Crystal & Symmetry & System & Theory & Remark & ΔE$_{f}$ relative to the most stable V site (Ni-rich limit set by E$_{f}$ = 0 for a native defect) [eV] & ΔE$_{f}$ relative to the most stable V site (Al-rich limit set by E$_{f}$ = 0 for a native defect) [eV] & Formation energy relative to the most stable V site, at the midpoint of the chemical potential range [eV] \\
\hline
cubic NiAl & Pm-3m, No. 221 & vanadium atom occupying a nickel lattice site & DFT (PBEsol) & not checked against measurements & 1.68 & 0.00 & 0.69 \\